| formula | space group | functional | remark | formation energy from the elements [eV per atom] |
|---|---|---|---|---|
| CmNi2 | Fd-3m, no. 227 | r²SCAN | not the ground state | -0.4 |
| ZrTiAg | P4/mmm, no. 123 | r²SCAN | - | -0.1 |
| La2ScSn2 | Immm, no. 71 | LDA | - | -0.7 |
| MoMn2Pt | P4/mmm | TM | doubtful: it relaxed to a cell whose proportions differ from the given one's by over 8% | -0.1 |
| ordered InP0.75Sb0.25 | Pmm2, no. 25 | LDA | - | -0.2 |
| TaW4Mo | P-3m1, no. 164 | WC | - | -0.1 |
| Cs3SO4H | P-43m, no. 215 | HSE | - | -1.5 |
| In2ZnHfN4 | Pm, no. 6 | LDA | doubtful: it includes the strain energy of another functional's geometry | -0.8 |
| MgTaCu2 | Fm-3m, no. 225 | HSE | doubtful: it includes the strain energy of another functional's geometry | 0.2 |
| FrK3Cl4 | Cmmm, no. 65 | r²SCAN | - | -2.2 |
| Ti2Pt | I4/mmm, no. 139 | PET-OMat-S (machine-learned potential) | - | -0.7 |
| La5YIn2N2 | I4/mmm | HSE | - | -1.0 |
| RbCsMgBrCl3 | I4mm, no. 107 | r2SCAN+D3(BJ) | doubtful: it includes the strain energy of another functional's geometry | -2.3 |
| Tl2PbI4 | C2/m | r²SCAN | - | -0.9 |
| Sc2HfP2 | Immm | GGA-PBEsol | - | -1.1 |
| LaRhGa5 | P4/mmm, no. 123 | r²SCAN | - | -0.6 |